Computed values

Calculations on gaseous RuOCl (name: chlorooxoruthenium) with ωB97M-V//ωB97X-D3(BJ) (remark: a ground state's spin is unsure) yield a change in anion energy upon geometry optimization from the neutral structure of -0.39 eV.

With ωB97M-V//ωB97X-D3(BJ), we obtain for gaseous MeCp (name: methylcyclopentadienyl radical) a change in anion energy upon geometry optimization from the neutral structure of -0.19 eV.

Calculations on gaseous RuH(CO) (name: carbonylhydridoruthenium) with ωB97M-V//ωB97X-D3(BJ) (remark: a ground state's spin is unsure; spin-contaminated) yield a change in anion energy upon geometry optimization from the neutral structure of -0.31 eV.

Calculations on gaseous ZrOBr (name: bromooxozirconium) with ωB97M-V//ωB97X-D3(BJ) (remark: spin-contaminated) yield a change in anion energy upon geometry optimization from the neutral structure of -0.06 eV.

Calculations on gaseous NbFCl (name: chlorofluoroniobium) with ωB97M-V//ωB97X-D3(BJ) (remark: a ground state's spin is unsure) yield a change in anion energy upon geometry optimization from the neutral structure of -0.07 eV.

Calculations on gaseous MoH2 (name: molybdenum dihydride) with ωB97M-V//ωB97X-D3(BJ) (remark: spin-contaminated) yield a change in anion energy upon geometry optimization from the neutral structure of -0.56 eV.

With ωB97M-V//ωB97X-D3(BJ), we obtain for gaseous BiI (name: bismuth monoiodide) (remark: a ground state's spin is unsure) a change in anion energy upon geometry optimization from the neutral structure of -0.13 eV.

Calculations on gaseous Zr(NH2)(NMe2) (name: amido(dimethylamido)zirconium) with ωB97M-V//ωB97X-D3(BJ) (remark: a ground state's spin is unsure; spin-contaminated) yield a change in anion energy upon geometry optimization from the neutral structure of -0.09 eV.

With ωB97M-V//ωB97X-D3(BJ), we obtain for gaseous V(SH)3 (name: tris(sulfanyl)vanadium) a change in anion energy upon geometry optimization from the neutral structure of -0.50 eV.

Calculations on gaseous ZrBr2 (name: zirconium dibromide) with ωB97M-V//ωB97X-D3(BJ) (remark: a ground state's spin is unsure) yield a change in anion energy upon geometry optimization from the neutral structure of -0.15 eV.

With ωB97M-V//ωB97X-D3(BJ), we obtain for gaseous RhClBr (name: bromochlororhodium) a change in anion energy upon geometry optimization from the neutral structure of -0.13 eV.

With ωB97M-V//ωB97X-D3(BJ), we obtain for gaseous RuCl (name: ruthenium monochloride) (remark: not a one-electron transition, so may not be a spectrum's first strong band) a change in anion energy upon geometry optimization from the neutral structure of -0.07 eV.

Calculations on gaseous IrOI2 (name: diiodooxoiridium) with ωB97M-V//ωB97X-D3(BJ) yield a change in anion energy upon geometry optimization from the neutral structure of -0.51 eV.

With ωB97M-V//ωB97X-D3(BJ), we obtain for gaseous Ru(NMe2) (name: (dimethylamido)ruthenium) (remark: spin-contaminated) a change in anion energy upon geometry optimization from the neutral structure of -0.03 eV.

With ωB97M-V//ωB97X-D3(BJ), we obtain for gaseous ZrCp(OH) (name: (cyclopentadienyl)(hydroxo)zirconium) (remark: a ground state's spin is unsure) a change in anion energy upon geometry optimization from the neutral structure of -0.04 eV.

Calculations on gaseous TiCl3(StBu) (name: (tert-butanethiolato)trichlorotitanium) with ωB97M-V//ωB97X-D3(BJ) yield a change in anion energy upon geometry optimization from the neutral structure of -0.45 eV.